OFR2 run on MnS2 (space group Pm), H_i^{0} center, supercell of 24 atoms finished: DOS near EF (about ±0.4 eV) = 0.305 states/eV per atom, spin polarisation of the electronic states near the Fermi level = 16.42 %, total spin moment per cell = 0.940 Bohr magnetons, largest atomic spin magnetic moment = 2.769 Bohr magnetons
optB86b-vdW run on WGe2 (space group I4/mmm), Ni substituting for Ge, 25% Ni finished: DOS near EF (about ±0.4 eV) = 0.860 states/eV per atom
OFR2 run on TiAu2 (space group P4/nmm) finished: DOS near EF (about ±0.4 eV) = 0.485 states/eV per atom
BEEF-vdW run on Au2Ag7 (space group P-31m), In_Ag center (next to 10 Ag and 2 Au), substitution level 1/21 (remark: doubtful) finished: DOS near EF (about ±0.4 eV) = 0.309 states/eV per atom
DFT (PBEsol) run on Ba2Al3 (space group P-1) finished: DOS near EF (about ±0.4 eV) = 0.629 states/eV per atom
DFT (r2SCAN) run on D022 TaAl3, Ag_Ta center, substitution level 1/9 finished: DOS near EF (about ±0.4 eV) = 0.207 states/eV per atom
DFT (r2SCAN) run on MnIr8 (space group I4/mmm) finished: DOS near EF (about ±0.4 eV) = 0.801 states/eV per atom, spin polarisation of the electronic states near the Fermi level = 6.11 %, largest atomic spin magnetic moment = 3.150 Bohr magnetons
vdW-DF2 run on Nb3Si2 (space group P4/mbm), Sc_Nb center (6-fold site), substitution level 1/18 finished: DOS near EF (about ±0.4 eV) = 0.567 states/eV per atom